First-principles data

otherwise hydrogen-covered germanium (110) surface, reaction Si2Cl6(g) → Si2Cl5* + Cl* (dissociative adsorption) at two bonded surface atoms (bare Ge and bare Ge), 1.36 nm² slab cell / r2SCAN+rVV10 / R(Si-Ge) in the transition-state geometry, new bond: 3.04 Å / R(Cl-Ge) in the transition-state geometry, new bond: 2.66 Å / TS bond length of the Si–Cl bond that is cleaved: 2.18 Å / lower bound on ν‡ (imaginary mode, absolute value): 91 1/cm